DFT results

| crystal | system | functional | remark | result |
|---|---|---|---|---|
| gaseous Mo(PF3)4⁻ | doublet, anion of: tetrakis(trifluorophosphine)molybdenum | ωB97X-D3(BJ) | - | Mo partial atomic charge (Hirshfeld) -0.06 e; least positive Hirshfeld charge on one trifluorophosphine ligand -0.27 e; most positive Hirshfeld charge on one trifluorophosphine ligand -0.22 e; Hirshfeld spin on Mo 0.54; lowest Hirshfeld spin population on one trifluorophosphine ligand 0.00; highest Hirshfeld spin population on one trifluorophosphine ligand 0.21 |
| gaseous Mo(N2) | name: (dinitrogen)molybdenum | ωB97X-D3(BJ) | - | Mo partial atomic charge (Hirshfeld) 0.00 e; Hirshfeld charge on the dinitrogen ligand 0.00 e; Hirshfeld spin on Mo 5.98; Hirshfeld spin population on the dinitrogen ligand 0.02 |
| gaseous Mo(CO)4(NH3)⁺ | doublet, cation of: amminetetracarbonylmolybdenum | ωB97X-D3(BJ) | - | Mo partial atomic charge (Hirshfeld) 0.45 e; minimum Hirshfeld fragment charge of one carbonyl ligand 0.05 e; maximum Hirshfeld partial charge among the CO ligands 0.08 e; Hirshfeld charge on the NH3 ligand 0.31 e; Hirshfeld spin on Mo 0.73; minimum Hirshfeld spin population of an individual coordinated CO 0.01 |
| gaseous MoCp2Br⁻ | singlet, anion of: bromobis(cyclopentadienyl)molybdenum | ωB97X-D3(BJ) | - | Mo partial atomic charge (Hirshfeld) 0.34 e; Hirshfeld (stockholder) charge per cyclopentadienyl fragment -0.46 e; Br partial atomic charge (Hirshfeld) -0.42 e |
| gaseous Mo(NtBu)2(NMe2)2⁻ | doublet, anion of: bis(tert-butylimido)bis(dimethylamido)molybdenum | ωB97X-D3(BJ) | - | Mo partial atomic charge (Hirshfeld) 0.71 e; least positive Hirshfeld charge on one tert-butylimido ligand -0.51 e; most positive Hirshfeld charge on one tert-butylimido ligand -0.47 e; net charge on each dimethylamido ligand from Hirshfeld population analysis -0.37 e; Hirshfeld spin on Mo 0.77; Hirshfeld spin population on each tert-butylimido ligand 0.03 |
| gaseous MoOBr4 | name: tetrabromooxomolybdenum | ωB97X-D3(BJ) | - | Mo partial atomic charge (Hirshfeld) 0.72 e; O partial atomic charge (Hirshfeld) -0.21 e; per-atom Br Hirshfeld charge -0.13 e |
| gaseous MoCl4I | name: tetrachloroiodomolybdenum | ωB97X-D3(BJ) | - | Mo partial atomic charge (Hirshfeld) 0.59 e; algebraically smallest Hirshfeld charge of an individual chlorine atom -0.20 e; maximum Hirshfeld atomic charge q_max(Cl) -0.10 e; I partial atomic charge (Hirshfeld) -0.02 e; Hirshfeld spin on Mo 0.80; minimum Cl atomic spin population (Hirshfeld) 0.01 |
| gaseous Mo(NtBu)2Cl⁺ | singlet, cation of: bis(tert-butylimido)chloromolybdenum | ωB97X-D3(BJ) | - | Mo partial atomic charge (Hirshfeld) 0.95 e; Hirshfeld charge on each tert-butylimido ligand 0.08 e; Cl partial atomic charge (Hirshfeld) -0.12 e |
| gaseous MoHF4⁺ | singlet, rearranged, cation of: tetrafluorohydridomolybdenum | ωB97X-D3(BJ) | lacks the spin-orbit correction | Mo partial atomic charge (Hirshfeld) 1.18 e; H partial atomic charge (Hirshfeld) 0.33 e; algebraically smallest Hirshfeld charge of an individual fluorine atom -0.19 e; maximum Hirshfeld atomic charge q_max(F) -0.02 e |
| gaseous Mo(NtBu)2(NMe2)2 | name: bis(tert-butylimido)bis(dimethylamido)molybdenum | ωB97X-D3(BJ) | - | Mo partial atomic charge (Hirshfeld) 0.76 e; Hirshfeld charge on each tert-butylimido ligand -0.23 e; net charge on each dimethylamido ligand from Hirshfeld population analysis -0.15 e |
| gaseous MoO2Cl(NEtMe)⁺ | doublet, cation of: chloro(ethylmethylamido)dioxomolybdenum | ωB97X-D3(BJ) | the ion is at best metastable | Mo partial atomic charge (Hirshfeld) 0.98 e; algebraically smallest Hirshfeld charge of an individual oxygen atom -0.25 e; maximum Hirshfeld atomic charge q_max(O) -0.24 e; Cl partial atomic charge (Hirshfeld) -0.07 e; net charge on the NEtMe moiety from Hirshfeld population analysis 0.57 e; Hirshfeld spin on Mo -0.01 |
| gaseous Mo(EtCp)H2 | name: (ethylcyclopentadienyl)dihydridomolybdenum | ωB97X-D3(BJ) | - | Mo partial atomic charge (Hirshfeld) 0.40 e; Hirshfeld charge of the ethylcyclopentadienyl group 0.00 e; Hirshfeld net atomic charge of each hydrogen atom bonded only to the central molybdenum atom -0.20 e; Hirshfeld spin on Mo 2.67; Hirshfeld spin population on the ethylcyclopentadienyl ligand 0.25; Hirshfeld ρ_s per terminal H at the central Mo 0.04 |
| gaseous MoOCl | name: chlorooxomolybdenum | ωB97X-D3(BJ) | - | Mo partial atomic charge (Hirshfeld) 0.60 e; O partial atomic charge (Hirshfeld) -0.34 e; Cl partial atomic charge (Hirshfeld) -0.26 e; Hirshfeld spin on Mo 2.92; Hirshfeld spin on O 0.01; Hirshfeld spin on Cl 0.07 |
| gaseous MoCl3(OEt)⁺ | doublet, cation of: trichloro(ethoxo)molybdenum | ωB97X-D3(BJ) | - | Mo partial atomic charge (Hirshfeld) 0.85 e; algebraically smallest Hirshfeld charge of an individual chlorine atom -0.01 e; maximum Hirshfeld atomic charge q_max(Cl) 0.02 e; net Hirshfeld charge on the ethoxide ligand 0.16 e; Hirshfeld spin on Mo 0.73; minimum Cl atomic spin population (Hirshfeld) 0.03 |
| gaseous Mo(allyl) | name: (allyl)molybdenum | ωB97X-D3(BJ) | - | Mo partial atomic charge (Hirshfeld) 0.42 e; Hirshfeld charge of the allyl group -0.42 e; Hirshfeld spin on Mo 2.94; Hirshfeld spin population on the allyl ligand 0.07 |
| gaseous MoS3⁻ | doublet, anion of: molybdenum trisulfide | ωB97X-D3(BJ) | - | Mo partial atomic charge (Hirshfeld) 0.36 e; per-atom S Hirshfeld charge -0.45 e; Hirshfeld spin on Mo 1.09; Hirshfeld spin population per S atom -0.03 |
| gaseous Mo(CO)(PF3) | name: carbonyl(trifluorophosphine)molybdenum | ωB97X-D3(BJ) | a ground state's spin is unsure | Mo partial atomic charge (Hirshfeld) 0.34 e; carbonyl ligand Hirshfeld charge q(CO) -0.22 e; Hirshfeld charge on coordinated phosphorus trifluoride -0.13 e; Hirshfeld spin on Mo 1.83; integrated spin density on the CO ligand (Hirshfeld partitioning) 0.09; Hirshfeld spin population on the trifluorophosphine ligand 0.08 |
| gaseous MoSCl3⁺ | singlet, cation of: trichlorosulfidomolybdenum | ωB97X-D3(BJ) | - | Mo partial atomic charge (Hirshfeld) 0.74 e; S partial atomic charge (Hirshfeld) 0.12 e; per-atom Cl Hirshfeld charge 0.04 e |
| gaseous Mo(OH)4⁺ | doublet, cation of: tetrahydroxomolybdenum | ωB97X-D3(BJ) | - | Mo partial atomic charge (Hirshfeld) 1.14 e; least positive Hirshfeld partial charge on a hydroxide ligand -0.04 e; highest net Hirshfeld charge of any hydroxido ligand -0.02 e; Hirshfeld spin on Mo 0.78; min ρ_spin(OH ligand, Hirshfeld) 0.03; max Hirshfeld ρ_spin (one OH ligand) 0.07 |
| gaseous MoFCl4 | name: tetrachlorofluoromolybdenum | ωB97X-D3(BJ) | - | Mo partial atomic charge (Hirshfeld) 0.75 e; F partial atomic charge (Hirshfeld) -0.17 e; algebraically smallest Hirshfeld charge of an individual chlorine atom -0.20 e; maximum Hirshfeld atomic charge q_max(Cl) -0.09 e; Hirshfeld spin on Mo 0.76; Hirshfeld spin on F -0.01 |
| gaseous Mo(NH2) | name: amidomolybdenum | ωB97X-D3(BJ) | a structure keeps a stray imaginary mode | Mo partial atomic charge (Hirshfeld) 0.23 e; q_Hirshfeld(NH2 ligand) -0.23 e; Hirshfeld spin on Mo 4.83; Hirshfeld spin population ρ_s(amido) 0.17 |
| gaseous MoO2(OH)2⁻ | doublet, anion of: dihydroxodioxomolybdenum | ωB97X-D3(BJ) | - | Mo partial atomic charge (Hirshfeld) 0.71 e; Hirshfeld net atomic charge of each oxygen atom bonded only to the central molybdenum atom -0.52 e; least positive Hirshfeld partial charge on a hydroxide ligand -0.34 e; highest net Hirshfeld charge of any hydroxido ligand -0.33 e; Hirshfeld spin on Mo 0.83; Hirshfeld ρ_s per terminal O at the central Mo 0.03 |
| gaseous Mo(NtBu)(NH2) | name: amido(tert-butylimido)molybdenum | ωB97X-D3(BJ) | - | Mo partial atomic charge (Hirshfeld) 0.47 e; NtBu Hirshfeld charge -0.25 e; q_Hirshfeld(NH2 ligand) -0.22 e; Hirshfeld spin on Mo 2.98; Hirshfeld spin population (N_α − N_β) of the tBuN moiety -0.04; Hirshfeld spin population ρ_s(amido) 0.07 |
| gaseous Mo(NtBu)Me2⁻ | doublet, anion of: (tert-butylimido)dimethylmolybdenum | ωB97X-D3(BJ) | a ground state's spin is unsure | Mo partial atomic charge (Hirshfeld) 0.24 e; NtBu Hirshfeld charge -0.49 e; stockholder (Hirshfeld) charge on each methyl ligand -0.37 e; Hirshfeld spin on Mo 0.97; Hirshfeld spin population (N_α − N_β) of the tBuN moiety -0.04; Hirshfeld spin population of each methyl group bound to the central atom 0.03 |